Hf<sub>2</sub>GeSi<sub>3</sub> in Pmmn, orthorhombic, compare: mixture; PBEsol against the same mixture; formation energy with respect to competing phases (PBEsol): -35 meV/atom
Sc<sub>16</sub>Ge<sub>11</sub>Te in P-4, tetragonal, compare: mixture; PBEsol against the same mixture relaxed again; formation energy with respect to competing phases (PBEsol): 21 meV/atom
BeSiP<sub>2</sub> in I-42d, tetragonal, compare: mixture; PBEsol against the same mixture; formation energy with respect to competing phases (PBEsol): -134 meV/atom
Fe4BAs2 in I4/mcm, compare: mixture; PBEsol against the same mixture relaxed again; formation energy with respect to competing phases (PBEsol): 102 meV/atom
Sc<sub>6</sub>FePd<sub>2</sub> in P-62m, hexagonal, compare: mixture; PBEsol against the same mixture; formation energy with respect to competing phases (PBEsol): 56 meV/atom
La2MgSi2 in P4/mbm, compare: mixture; PBEsol against the same mixture relaxed again; formation energy with respect to competing phases (PBEsol): -49 meV/atom
LaCeO2 in P-6m2, compare: mixture; PBEsol against the same mixture relaxed again; formation energy with respect to competing phases (PBEsol): 163 meV/atom
Zn47Cr15Zr2N64 in Cm, compare: mixture; PBEsol against the same mixture relaxed again; formation energy with respect to competing phases (PBEsol): 20 meV/atom